Formula & Case & Theory & Remark & ⁶⁷Zn quadrupole coupling constant (C_Q) [MHz] \\
\hline
low-density amorphous InGaZnO4 (5.24 g/cm³) & Zn atom (bonded to 4 O at 1.91 to 2.06 Å), defect-free, quenched sample 4 & LAK on r²SCAN geometries & such values missed their lab check; a learned potential made the glass & 21.8 \\